DFT results

Calculations on the initial uptake of tricarbonyl(trimethylenemethane)ruthenium after the inhibitor (dimethylamino)trimethylsilane (100 Pa; a layer with a one-molecule gap in each cell wherever it stays) on clean Ru(0001) vs. AlN(0001) with 75% of the surface Al atoms terminated by NH2 and 25% by NH3 (P_prec = 10 Pa) with transition-state theory on r²SCAN+rVV10 (no better than guessing on published processes) (remark: this method missed its lab check on sticking probabilities; first steps on ideal surfaces, not a film's selectivity; this approach missed its lab check on selectivity; uptake on AlN may be too low; uptake on Ru(0001) may be too high) yield a log10 of the uptake rate on Ru(0001) over that on AlN (150 °C) of 19.8, a log10 of the uptake rate on Ru(0001) over that on AlN (250 °C) of 16.8 and a log10 of the uptake rate on Ru(0001) over that on AlN (350 °C) of 14.6.